Calculated properties

| crystal | case | functional | remark | result |
|---|---|---|---|---|
| substrate-free HfO2 film with a thickness of 8 cation layers, cut parallel to the (110) plane of the polar Pca21 crystal | polarization along c, NH substituted for O on both surfaces, 3 per surface per 36 Å² cell | r²SCAN+rVV10 | the same calculation in HSE06 missed its lab check; sensitive to the arrangement of H; the k-mesh can miss a band edge | mean bulk-based ionization potential (IP) of the top and bottom surfaces 6.16 eV |
| freestanding ZrO2 membrane with (-111) faces and 6 cation layers, derived from the monoclinic P21/c polymorph | p(2×1) cell, clean slab | one-shot HSE06 on r²SCAN+rVV10 orbitals and geometries | not checked against measurements; the k-mesh can miss a band edge | mean IE of the two faces 7.60 eV; electron affinity averaged over both surfaces 2.52 eV; computed bandgap (counting any surface states) 5.08 eV |
| substrate-free Hf0.5Zr0.5O2 film with a thickness of 5 cation layers, cut parallel to the (111) plane of the polar Pca21 crystal | spontaneous polarization along c, Hf/Zr/Hf/Zr plane sequence, top and bottom surfaces each with 1 H2O added per 45 Å² | one-shot HSE06 on r²SCAN+rVV10 orbitals and geometries | this method missed its lab check; sensitive to the arrangement of H; the k-mesh can miss a band edge | IP (bulk VBM, P⁺ surface) 7.16 eV; ionisation energy from the bulk band edge (polarisation's negative face) 8.90 eV |